Relaxed structures from a DFT study of Te on P's site at the In core of the 90° Shockley partial in InP (F-43m)

They can include metastable forms and reference structures, such as a clean host or a free molecule. Learned potentials proposed many of the starting structures, and made any amorphous part.

The defect in the dipole's cell (In288P287Te, charge -1), relaxed in r2SCAN:
576
Lattice="20.4103 -20.5032 0.021 22.9027 20.5032 -0.0398 0 0 16.707" pbc="T T T"
P 21.236 -17.517 0.047
In 23.623 -16.652 0.035
P 16.284 -14.091 0.035
P 23.519 -14.093 0.018
In 18.7 -13.24 0.027
P 11.414 -10.676 0.036
P 18.675 -10.675 0.015
In 13.842 -9.823 0.01
In 21.088 -9.823 0.005
In 8.943 -6.385 0.028
In 16.329 -6.402 0.001
P 37.69 -3.912 0.013
P 8.845 -3.825 0.027
In 3.963 -2.987 0.034
P 39.775 -0.447 0.006
In 8.176 0.427 0.046
P 36.894 2.936 0.035
In 39.301 3.848 0.016
P 24.603 6.426 -0.019
P 31.887 6.35 0.025
P 17.455 6.471 -0.017
In 34.31 7.24 0.009
In 19.848 7.308 -0.018
In 27.027 7.264 -0.012
P 27.051 9.826 -0.005
P 19.84 9.853 -0.004
In 15.046 10.65 0.005
In 22.24 10.699 -0.008
In 29.472 10.674 0.006
P 29.434 13.24 -0.004
P 22.182 13.251 0.003
In 17.391 14.05 -0.004
In 24.585 14.1 -0.003
P 24.461 16.654 0.002
In 19.639 17.5 0.002
P 3.588 -0.443 0.116
In 1.175 0.435 0.086
In 14.672 0.633 0.135
In 31.89 3.764 0.064
P 15.005 13.191 0.051
In 33.201 -3.078 0.22
P 33.945 -0.613 0.838
In 12.096 0.742 1.117
P 35.97 -0.614 1.813
P 12.739 -3.764 1.938
P 29.996 -0.496 1.915
In 12.67 -6.351 2.029
P 27.214 -3.864 2.039
In 29.615 -3.039 2.04
P 22.944 -0.426 2.036
In 25.388 0.447 1.954
P 25.713 2.993 2.037
P 11.44 3.067 1.982
In 28.175 3.814 2.039
In 6.753 3.907 2.039
In 13.804 3.973 2.012
In 9.067 7.288 2.025
P 17.634 -17.508 2.137
In 20.038 -16.65 2.132
P 19.914 -14.094 2.113
P 27.086 -14.054 2.07
In 15.025 -13.281 2.122
In 22.317 -13.242 2.103
P 15.033 -10.696 2.109
P 22.284 -10.684 2.091
P 29.449 -10.678 2.066
In 31.861 -9.896 2.069
In 10.211 -9.786 2.128
In 17.458 -9.833 2.104
In 24.682 -9.82 2.084
P 31.842 -7.366 2.065
P 17.511 -7.261 2.102
P 24.714 -7.266 2.073
P 10.221 -7.197 2.116
In 19.938 -6.408 2.087
In 27.116 -6.42 2.063
P 5.216 -3.829 2.135
P 20.09 -3.845 2.084
In 36.509 -3.122 2.117
In 22.517 -2.965 2.055
In 7.63 -2.933 2.143
In 15.272 -2.945 2.072
P 15.939 -0.446 2.083
In 18.32 0.443 2.077
In 40.855 0.443 2.116
P 4.402 2.974 2.098
P 18.523 3.001 2.068
In 35.545 3.701 2.101
In 20.921 3.872 2.068
P 35.505 6.308 2.088
P 21.01 6.428 2.076
P 28.244 6.385 2.067
P 13.852 6.496 2.063
In 30.679 7.229 2.115
In 16.259 7.287 2.073
In 23.415 7.285 2.076
P 16.247 9.824 2.092
P 23.435 9.842 2.086
P 30.7 9.812 2.095
In 18.636 10.688 2.089
In 25.847 10.692 2.086
P 18.574 13.235 2.103
P 25.806 13.253 2.091
In 20.963 14.095 2.092
In 28.219 14.112 2.09
P 20.83 16.647 2.099
In 23.216 17.51 2.085
P 22.858 20.058 2.094
In 34.225 -6.54 2.19
In 4.811 0.431 2.179
P 33.025 2.878 2.21
P 34.162 -4.012 2.341
P 7.272 -0.386 2.277
In 32.311 0.4 2.518
Te 12.318 -0.437 3.813
In 28.816 0.417 3.977
P 30.621 -4.087 4.108
P 23.666 -3.849 4.142
In 11.542 -3.181 4.122
In 26.073 -2.988 4.121
P 26.427 -0.443 4.093
P 39.561 -0.437 4.12
In 37.066 0.405 4.12
P 29.354 2.937 4.149
P 22.096 2.993 4.15
P 7.879 3.107 4.15
P 14.956 3.063 4.111
In 10.271 3.93 4.111
In 24.521 3.852 4.137
P 10.265 6.469 4.107
P 21.233 -17.522 4.218
In 23.627 -16.664 4.208
P 16.273 -14.113 4.205
P 23.505 -14.11 4.191
In 18.689 -13.256 4.198
In 25.897 -13.253 4.177
P 11.418 -10.692 4.209
P 18.67 -10.692 4.188
P 25.848 -10.703 4.17
In 28.245 -9.875 4.158
In 13.831 -9.789 4.19
In 21.082 -9.837 4.178
P 21.13 -7.277 4.169
P 28.235 -7.338 4.153
P 13.855 -7.199 4.166
In 30.651 -6.603 4.158
In 16.305 -6.38 4.186
In 23.535 -6.405 4.157
In 8.996 -6.314 4.215
P 37.663 -3.876 4.245
P 16.433 -3.808 4.188
P 8.988 -3.705 4.226
In 3.926 -2.995 4.212
In 18.906 -2.962 4.168
P 3.54 -0.451 4.205
P 19.365 -0.428 4.218
In 1.125 0.427 4.205
In 21.803 0.442 4.156
In 14.973 0.53 4.192
P 36.846 2.961 4.177
In 39.28 3.825 4.17
In 17.362 3.885 4.152
P 17.423 6.43 4.168
P 24.619 6.414 4.155
P 31.873 6.356 4.225
In 34.311 7.218 4.183
In 12.658 7.293 4.155
In 19.82 7.284 4.166
In 27.043 7.262 4.159
P 12.642 9.824 4.155
P 19.824 9.835 4.179
P 27.072 9.832 4.168
In 15.051 10.622 4.191
In 22.223 10.691 4.174
In 29.494 10.698 4.182
P 15.019 13.15 4.236
P 22.164 13.244 4.183
P 29.481 13.279 4.175
In 17.376 14.078 4.198
In 24.566 14.093 4.177
P 24.429 16.647 4.178
In 19.609 17.526 4.175
In 31.848 3.776 4.288
In 32.917 -3.145 4.408
In 8.313 0.595 4.422
P 32.199 -0.657 4.924
P 30.16 -0.67 5.855
In 10.696 0.666 5.853
P 29.445 -10.694 6.245
P 24.688 -7.284 6.248
In 27.092 -6.459 6.242
P 20.098 -3.851 6.245
P 27.152 -3.909 6.218
In 29.553 -3.159 6.18
In 22.525 -2.978 6.24
P 22.953 -0.44 6.241
In 40.773 0.421 6.236
In 25.366 0.451 6.223
P 18.499 2.989 6.245
P 25.699 2.996 6.234
P 11.449 3.075 6.193
In 28.148 3.834 6.226
In 13.847 3.884 6.244
In 20.909 3.852 6.237
P 13.841 6.431 6.231
P 21.005 6.411 6.249
In 9.067 7.269 6.21
In 23.413 7.268 6.244
P 22.828 20.072 6.239
P 17.595 -17.521 6.304
In 20.006 -16.67 6.299
P 19.896 -14.109 6.29
P 27.083 -14.073 6.276
In 22.301 -13.258 6.279
In 15.065 -13.244 6.296
P 15.05 -10.67 6.274
P 22.267 -10.699 6.27
In 31.849 -9.883 6.268
In 10.217 -9.8 6.303
In 17.472 -9.825 6.275
In 24.665 -9.836 6.254
P 31.828 -7.355 6.27
P 17.523 -7.26 6.26
P 10.225 -7.208 6.301
In 34.219 -6.526 6.332
In 12.67 -6.35 6.294
In 19.947 -6.409 6.256
P 5.183 -3.864 6.29
P 12.739 -3.756 6.306
In 36.439 -2.988 6.319
In 7.582 -2.945 6.314
In 15.252 -2.916 6.286
P 36.05 -0.454 6.251
In 4.609 0.417 6.329
In 18.167 0.441 6.314
P 4.387 2.976 6.281
In 35.63 3.815 6.307
In 6.755 3.885 6.274
P 28.239 6.399 6.254
P 35.553 6.388 6.274
In 30.674 7.244 6.307
In 16.237 7.272 6.263
P 16.237 9.814 6.286
P 23.431 9.826 6.256
P 30.699 9.822 6.278
In 18.624 10.689 6.268
In 25.843 10.672 6.257
P 18.564 13.238 6.288
P 25.792 13.231 6.259
In 20.95 14.11 6.267
In 28.203 14.085 6.262
P 20.811 16.664 6.269
In 23.198 17.524 6.262
P 34.142 -4.007 6.419
P 6.977 -0.453 6.354
P 15.695 -0.375 6.427
P 33.193 2.964 6.362
In 33.627 0.45 6.696
P 10.536 -0.468 8.141
In 29.183 0.396 8.137
P 26.658 -0.443 8.222
In 25.884 -13.214 8.348
P 25.852 -10.672 8.344
In 28.256 -9.851 8.332
P 28.255 -7.31 8.333
In 23.538 -6.403 8.342
P 30.652 -3.964 8.312
P 16.474 -3.841 8.339
P 23.685 -3.842 8.329
In 18.927 -2.989 8.341
In 26.098 -2.963 8.314
In 11.256 -2.94 8.293
P 19.386 -0.458 8.343
In 21.79 0.444 8.316
P 7.944 2.98 8.337
P 22.084 2.993 8.329
P 29.413 2.95 8.281
P 15.022 3.112 8.34
In 10.296 3.92 8.298
In 17.397 3.918 8.34
In 24.507 3.861 8.323
P 24.606 6.417 8.338
P 10.257 6.457 8.301
P 17.446 6.457 8.347
In 12.66 7.268 8.321
In 19.838 7.302 8.338
In 27.032 7.253 8.346
P 12.648 9.801 8.324
In 22.233 10.7 8.343
P 22.172 13.253 8.348
In 24.574 14.101 8.347
P 24.444 16.655 8.341
P 21.215 -17.526 8.387
In 23.606 -16.665 8.382
P 16.276 -14.107 8.388
P 23.504 -14.107 8.366
In 18.688 -13.25 8.381
P 11.419 -10.692 8.397
P 18.669 -10.684 8.368
In 13.842 -9.828 8.374
In 21.082 -9.83 8.359
P 13.897 -7.253 8.353
P 21.127 -7.267 8.351
In 30.654 -6.494 8.35
In 8.941 -6.393 8.39
In 16.331 -6.401 8.354
P 37.626 -3.852 8.41
P 8.84 -3.834 8.397
In 3.946 -2.989 8.388
P 3.53 -0.45 8.446
P 39.669 -0.436 8.353
In 37.191 0.339 8.436
In 1.106 0.422 8.384
In 8.141 0.404 8.44
P 36.863 2.925 8.377
In 31.898 3.756 8.442
In 39.266 3.825 8.366
P 31.891 6.344 8.39
In 34.32 7.217 8.379
P 19.835 9.849 8.35
P 27.052 9.816 8.351
In 15.038 10.662 8.372
In 29.473 10.665 8.37
P 14.985 13.2 8.421
P 29.432 13.231 8.356
In 17.351 14.109 8.368
In 19.586 17.524 8.358
In 33.001 -3.061 8.492
In 14.54 0.608 8.544
P 33.665 -0.706 8.877
In 12.065 0.605 9.846
P 12.753 -3.734 10.297
P 29.988 -0.511 10.346
In 25.42 0.434 10.312
P 27.085 -14.058 10.422
P 22.279 -10.689 10.444
P 29.451 -10.674 10.42
In 31.863 -9.878 10.427
In 24.676 -9.826 10.437
P 31.851 -7.35 10.421
P 24.704 -7.273 10.43
In 19.94 -6.409 10.442
In 27.105 -6.428 10.419
In 12.667 -6.316 10.399
P 27.195 -3.876 10.409
P 20.094 -3.847 10.439
In 22.524 -2.968 10.415
In 29.593 -3.042 10.407
In 15.278 -2.927 10.41
P 22.967 -0.431 10.39
In 18.285 0.434 10.443
In 40.858 0.429 10.432
P 4.392 2.978 10.444
P 11.437 3.048 10.377
P 18.519 2.989 10.424
P 25.726 2.985 10.394
In 28.191 3.801 10.396
In 6.751 3.901 10.395
In 20.914 3.865 10.42
In 13.797 3.958 10.398
P 21.008 6.42 10.426
P 28.254 6.376 10.424
P 13.847 6.487 10.426
In 9.065 7.294 10.384
In 16.25 7.286 10.434
In 23.412 7.283 10.426
P 23.434 9.841 10.433
In 18.629 10.694 10.437
In 25.846 10.693 10.436
P 18.568 13.24 10.441
P 25.804 13.254 10.438
In 20.955 14.101 10.437
In 28.218 14.116 10.446
P 20.824 16.648 10.43
In 23.207 17.51 10.428
P 22.863 20.057 10.428
P 17.619 -17.517 10.484
In 20.019 -16.659 10.477
P 19.912 -14.099 10.464
In 15.025 -13.29 10.48
In 22.313 -13.247 10.454
P 15.037 -10.703 10.467
In 10.216 -9.783 10.485
In 17.459 -9.832 10.458
P 17.513 -7.26 10.455
P 10.228 -7.19 10.474
In 34.216 -6.436 10.541
P 5.213 -3.827 10.483
In 7.631 -2.928 10.522
In 36.478 -2.877 10.504
P 15.912 -0.44 10.451
P 36.027 -0.397 10.547
In 4.756 0.431 10.514
In 35.579 3.649 10.494
P 35.516 6.279 10.455
In 30.692 7.217 10.484
P 16.242 9.826 10.452
P 30.707 9.806 10.457
P 34.146 -3.911 10.623
P 7.202 -0.392 10.641
P 33.058 2.833 10.562
In 32.401 0.312 10.779
P 12.348 -0.432 12.214
In 28.824 0.421 12.373
In 37.413 0.411 12.443
P 23.508 -14.106 12.543
In 25.899 -13.248 12.527
P 18.681 -10.678 12.542
P 25.854 -10.697 12.523
In 28.249 -9.86 12.508
In 13.831 -9.784 12.54
In 21.092 -9.829 12.534
P 21.135 -7.27 12.526
P 28.245 -7.324 12.507
P 13.859 -7.194 12.517
In 30.66 -6.577 12.507
In 16.307 -6.373 12.537
In 23.54 -6.401 12.516
P 30.646 -4.063 12.472
P 37.696 -3.865 12.54
P 16.429 -3.806 12.537
P 23.672 -3.847 12.508
In 18.898 -2.966 12.519
In 26.082 -2.988 12.497
In 11.639 -2.892 12.453
P 26.434 -0.443 12.471
In 1.131 0.431 12.544
In 14.738 0.412 12.532
In 21.807 0.442 12.498
P 29.368 2.939 12.515
P 14.937 2.98 12.464
P 22.101 2.993 12.498
P 7.879 3.117 12.505
In 17.326 3.847 12.501
In 10.271 3.949 12.474
In 24.524 3.857 12.483
In 39.306 3.85 12.537
P 17.414 6.402 12.517
P 24.623 6.421 12.504
P 10.263 6.487 12.469
In 34.318 7.213 12.531
In 12.658 7.307 12.511
In 19.809 7.269 12.512
In 27.046 7.274 12.503
P 12.645 9.84 12.512
P 19.823 9.822 12.519
P 27.081 9.846 12.517
In 15.048 10.659 12.54
In 22.22 10.686 12.521
In 29.504 10.723 12.532
P 22.165 13.24 12.524
P 29.506 13.308 12.525
In 17.385 14.098 12.535
In 24.566 14.093 12.524
P 24.431 16.646 12.52
In 19.651 17.522 12.534
P 21.226 -17.519 12.566
In 23.621 -16.661 12.557
P 16.299 -14.091 12.561
In 18.708 -13.239 12.552
P 11.42 -10.694 12.564
In 9.024 -6.247 12.562
P 9.064 -3.636 12.572
In 3.927 -2.995 12.561
P 3.537 -0.451 12.561
P 19.378 -0.436 12.559
P 39.833 -0.435 12.582
P 36.911 2.962 12.58
In 31.887 3.714 12.643
P 31.891 6.316 12.587
P 15.018 13.193 12.574
In 32.949 -3.103 12.729
In 8.335 0.598 12.736
P 32.287 -0.619 13.365
In 10.83 0.59 13.952
P 30.219 -0.632 14.246
In 29.608 -3.117 14.545
P 36.246 -0.462 14.541
P 11.441 3.029 14.534
P 19.915 -14.092 14.646
P 27.086 -14.058 14.63
In 15.075 -13.234 14.643
In 22.319 -13.244 14.635
P 15.055 -10.663 14.624
P 22.282 -10.685 14.625
P 29.453 -10.664 14.599
In 31.858 -9.854 14.621
In 10.217 -9.781 14.646
In 17.477 -9.817 14.628
In 24.68 -9.822 14.608
P 17.523 -7.254 14.614
P 24.709 -7.269 14.605
P 31.851 -7.32 14.622
P 10.228 -7.188 14.646
In 19.947 -6.405 14.612
In 27.114 -6.439 14.599
In 12.667 -6.314 14.625
P 27.203 -3.889 14.587
P 5.199 -3.848 14.638
P 20.092 -3.849 14.601
P 12.743 -3.724 14.633
In 22.517 -2.974 14.595
In 36.531 -3.009 14.627
In 7.605 -2.92 14.632
In 15.249 -2.923 14.647
P 22.939 -0.436 14.593
In 18.165 0.442 14.632
In 25.342 0.465 14.57
In 40.963 0.454 14.649
P 4.383 2.984 14.632
P 18.505 2.988 14.589
P 25.697 3.007 14.585
In 6.75 3.896 14.618
In 13.827 3.872 14.558
In 20.911 3.855 14.58
In 28.144 3.857 14.567
P 13.842 6.423 14.578
P 21.006 6.414 14.597
P 28.237 6.418 14.603
P 35.562 6.404 14.633
In 30.678 7.247 14.642
In 9.064 7.299 14.56
In 16.235 7.27 14.602
In 23.413 7.274 14.59
P 16.239 9.814 14.623
P 23.433 9.832 14.606
P 30.702 9.828 14.625
In 18.632 10.674 14.609
In 25.845 10.681 14.605
P 18.584 13.22 14.613
P 25.799 13.241 14.609
In 20.97 14.094 14.62
In 28.211 14.101 14.605
P 20.848 16.643 14.623
In 23.231 17.516 14.622
P 22.961 20.071 14.643
P 17.631 -17.507 14.675
In 20.034 -16.651 14.662
In 34.243 -6.486 14.683
P 6.994 -0.429 14.685
P 15.712 -0.389 14.732
In 4.623 0.426 14.676
In 35.676 3.838 14.654
P 34.199 -3.948 14.762
P 33.251 2.921 14.752
In 33.914 0.43 15.066
P 10.531 -0.478 16.305
In 29.121 0.434 16.453
In 11.262 -2.933 16.62
P 26.624 -0.428 16.572
In 37.373 0.391 16.62
P 29.4 2.975 16.628
In 10.287 3.938 16.609
P 10.258 6.472 16.641
In 25.898 -13.192 16.703
P 25.876 -10.646 16.699
In 28.28 -9.811 16.688
P 21.132 -7.261 16.705
P 28.305 -7.261 16.689
P 13.895 -7.25 16.682
In 23.543 -6.397 16.694
In 30.709 -6.424 16.701
P 30.789 -3.865 16.674
P 16.47 -3.841 16.704
P 23.688 -3.837 16.68
In 18.921 -2.986 16.695
In 26.099 -2.956 16.659
P 19.38 -0.453 16.675
In 21.779 0.453 16.663
P 7.94 2.996 16.685
P 22.081 3.001 16.678
P 15.042 3.146 16.666
In 17.42 3.936 16.68
In 24.502 3.872 16.67
In 12.664 7.271 16.661
P 12.652 9.805 16.671
